Simulation summary

formula & case & method & remark & result \\
\hline
m-HfO$_{2}$ & N substitutional on O neighboring H in an interstitial position, global-minimum configuration found for each charge state & r2SCAN & the pair may not be bound; not checked against measurements & minimum principal component of the elastic dipole tensor, charge state -2, Fermi level at the valence band maximum (positive for expansion) 0.8 eV; middle of the three eigenvalues of the elastic dipole P, charge state q = -2, Fermi level pinned at the VBM, P > 0 for expansion 5.6 eV; highest elastic dipole principal value for the defect with charge -2, Fermi level at the top of the valence band (expansion positive) 15.2 eV \\
4H-SiC & N substitutional on C neighboring the C vacancy, global-minimum configuration found for each charge state & r2SCAN & not checked against measurements & minimum principal component of the elastic dipole tensor for q = 0 (positive = expansive) -23.8 eV; P$_{2}$ (q = 0), elastic dipole tensor eigenvalue with P$_{1}$ ≤ P$_{2}$ ≤ P$_{3}$ (positive for expansion) -2.9 eV; largest principal value of the elastic dipole tensor in charge state 0 (positive for lattice expansion) 15.7 eV \\